Calculated properties

triclinic CuPd2Br2Cl4 in P-1, #2 | r²SCAN+rVV10 | formation enthalpy -0.61 eV per atom
hexagonal LuMgAg in P-62m, #189 | DFT (r2SCAN) | magnetic moment per atom 0.00 μ_B/atom
SrC2O2N2 in C2 | r²SCAN+rVV10 | mass density 3.49 g/cc | cohesion energy 6.00 eV per atom
rhombohedral TiTa2Co3 in R-3m, #166 | DFT (PBE) | cell volume per atom 13.6 A^3/atom
Ba4Bi2O in I4mm | DFT (r2SCAN) | formation enthalpy -1.71 eV per atom
MnPd3 in P63/mmc | DFT (r2SCAN) | maximum local moment m_max 4.20 Bohr magnetons | μ_0M 0.98 T | unsigned degree of spin polarisation at E_F 68 % | energy gain of the FM state over the most stable alternative spin configuration 11.3 meV per magnetic atom [experimental value: MnPd3 (long-period Cu3Au-type superlattice, I4/mmm): ordered moment = 4.1 μB (powder, for Mn, neutron diffraction)]
triclinic Mn3CrO6 in P1, #1 | r²SCAN+U | cell volume per atom 10.2 A^3/atom
cubic BaPdF2 in Fm-3m, #225 | DFT (PBE) | cell volume per atom 17.2 A^3/atom
orthorhombic YF5 in Cmmm, #65 | DFT (PBE) | magnetic moment per atom 0.00 μ_B/atom
tetragonal La9Rh2Si2P7 in I4/mmm, #139 | DFT (r2SCAN) | magnetic moment per atom 0.00 μ_B/atom
tetragonal BiCrO4 in I41/a, #88 | r²SCAN+U | cell volume per atom 12.6 A^3/atom
Li2MnIn in F-43m | DFT (r2SCAN) | formation enthalpy -0.20 eV per atom
triclinic Bi2B3O6(PO4) in P1, #1 | DFT (r2SCAN) | magnetic moment per atom 0.00 μ_B/atom
hexagonal Re2N in P63/mmc, #194 | DFT (r2SCAN) | mass density 18.74 g/cc | energy above the convex hull of competing phases 41 meV per atom | cohesion energy 6.68 eV per atom | N(E_F) 0.33 per eV per atom
tetragonal Cr(SO4)F in I-4, #82 | DFT (r2SCAN) | magnetic moment per atom 0.00 μ_B/atom
tetragonal Ag2MgO2 in P41212, #92 | DFT (r2SCAN) | magnetic moment per atom 0.00 μ_B/atom